First-principles data

formula  space group  case  method  remark  result
HfVNbN₃  #44  at 16 GPa  DFT-PBEsol  -  electronic DOS in a window of about ±0.2 eV centered on the Fermi energy 0.472 states/eV per atom
B11 TiAg  #129  -  TPSS  -  electronic DOS in a window of about ±0.2 eV centered on the Fermi energy 0.477 states/eV per atom
α-Ti  -  -  DFT-PBE  -  electronic DOS in a window of about ±0.2 eV centered on the Fermi energy 1.091 states/eV per atom
Mg₂SiO₄  #164  -  DFT-r2SCAN  doubtful: it includes the strain energy of another functional's geometry  energy difference ΔE with respect to the I4/mmm phase -48.65 meV atom⁻¹
CaMg₂As₂  #164  -  DFT-r2SCAN  -  Voigt–Reuss–Hill shear modulus 40.90 GPa; Young's modulus (Voigt–Reuss–Hill average) 98.47 GPa; elastic stiffness c11 114.0 GPa; elastic stiffness c12 35.80 GPa; elastic stiffness c13 26.37 GPa
VF₂Cl  #123  -  DFT-PBE  -  electronic DOS in a window of about ±0.2 eV centered on the Fermi energy 0.856 states/eV per atom; Fermi-surface average of v_F 1.660 10⁵ m/s; spin polarization near the Fermi level 100 %; maximum spin magnetic moment on a single atom 1.805 μB
RbFeTe₂  #15  -  MS2  -  maximum spin magnetic moment on a single atom 3.157 μB
GaAl2Sb2As  P3m1  -  DFT-PBE  -  unit-cell edge length a 4.290 Å; lattice parameter c 10.48 Å; calculated density 4.394 g/cm³; mean NN distance 2.587 Å; distance from antimony to the closest atom in its first coordination shell 2.650 Å; first-shell Sb bond distance (max.) 2.693 Å
KFe2S6  Fd-3m  at 2 GPa  MACE-MPA-0 (machine-learned potential)  not the ground state  volume 19.4 Å³ per atom
VSbO₅  #38  +2.25% shear strain between [001] and [010]  DFT-PBE  -  strain energy 0.118 meV atom⁻¹; shear stress 0.447 GPa
TaW  #67  +1% biaxial strain in the (100) plane  DFT-r2SCAN  -  electronic DOS in a window of about ±0.2 eV centered on the Fermi energy 0.714 states/eV per atom; Fermi-surface average of v_F 5.807 10⁵ m/s; strain energy 3.928 meV atom⁻¹; average in-plane stress (tensile positive) 3.505 GPa
Y₃TiO₆  #189  -  HSEsol  -  maximum spin magnetic moment on a single atom 0.724 μB
MgMnTe₂  #156  -  DFT (LDA)  not the ground state; doubtful: the gap is so narrow that the bands may be inverted  directional harmonic mean hole mass ⟨1/m_h*⟩⁻¹ 0.341 mₑ
Bi3SbS3Te3  -  sheet  DFT-PBE  doubtful  directional harmonic mean hole mass ⟨1/m_h*⟩⁻¹ 0.351 mₑ
AuBiPI  R3m  -  PET-OMat-S (machine-learned potential)  doubtful: it relaxed to a cell whose proportions differ from the given one's by over 8%; without LO-TO splitting  highest-frequency Γ mode without LO–TO splitting 212 1/cm
LuZnFeO4  R3m  -  DFT-PBEsol  -  volume 11.7 Å³ per atom
CuZnO2  P-4m2  -  revPBE  -  magnetization M 0.23 μ_B/atom
ordered Hf₀.₂₅Ti₀.₇₅O₂  #12  +3% uniaxial strain along [010], other dimensions held  DFT-PBEsol  -  mean NN distance 1.986 Å; distance from hafnium to the closest atom in its first coordination shell 2.068 Å; first-shell Hf bond distance (max.) 2.083 Å
HfSnW₂N₄O₄  #8  -  PW91  -  calculated energy gap 1.49 eV
PdIr₃Ge₄  #6  -  DFT (LDA)  -  electronic DOS in a window of about ±0.2 eV centered on the Fermi energy 0.325 states/eV per atom
ordered In₀.₅Ga₀.₅Se₀.₅Te₀.₅  #99  -  DFT-r2SCAN  -  Fermi-surface average of v_F 8.622 10⁵ m/s
CrTiCAs  R3m  -  DFT-PBEsol  -  electronic DOS in a window of about ±0.4 eV centered on the Fermi energy 0.767 states/eV per atom
ordered Sn₀.₅Si₀.₅O₂  #82  -0.5% biaxial strain in the (110) plane  DFT-PBEsol  without LO-TO splitting  highest-frequency Γ mode without LO–TO splitting 940 1/cm
B₃N₂P  #44  -  GFN1-xTB (tight binding)  -  Voigt–Reuss–Hill shear modulus 230.3 GPa; Young's modulus (Voigt–Reuss–Hill average) 538.7 GPa
Al3V3N8  P-6  +2.25% shear strain between [1-100] and [0001]  DFT (LDA)  -  strain energy 0.827 meV atom⁻¹; shear stress 0.968 GPa
Ni₃HgC  #221  -  DFT-PBE  -  electronic DOS in a window of about ±0.2 eV centered on the Fermi energy 0.812 states/eV per atom; Voigt–Reuss–Hill shear modulus 58.88 GPa; Young's modulus (Voigt–Reuss–Hill average) 160.0 GPa; elastic stiffness c11 299.2 GPa; elastic stiffness c12 134.2 GPa; elastic stiffness c44 46.84 GPa
CaFCl  #129  -  r2SCAN+D3(BJ)  doubtful  directional harmonic mean hole mass ⟨1/m_h*⟩⁻¹ 6.258 mₑ
Nb₄SiCN₂  #12  +3% biaxial strain in the (001) plane  DFT (LDA)  -  volume 13.5 Å³ per atom
Ti3NbN4  Pm-3m  -  SevenNet-l3i5 (machine-learned potential)  -  lowest ω_opt(Γ) (< 0 if imaginary) 162.5 1/cm
Ga₂TiO₅  #15  +1.6% uniaxial strain along [010]  PET-MAD-S 1.6 (machine-learned potential)  -  volume 10.2 Å³ per atom
Ge3C2  Imm2  on the lattice of Si3C2  rev-vdW-DF2  -  mean NN distance 2.001 Å; mean first-shell distance at the Ge site 2.214 Å
B2 AgGd  -  -  SevenNet-0 (machine-learned potential)  -  ΔH_f -0.32 eV per atom